Simulation summary

## TaZrSe₄, free-standing 2D crystal
DFT (PBEsol) results
remark: doubtful
density of states within about 0.4 eV of the Fermi energy: 0.417 states/eV per atom

## GaAl2N3 in P3m1, neutral Al vacancy (site 1 of 2), 24-atom cell, from the pure elements
DFT (PBEsol) results
formation energy E_f: 9.35 eV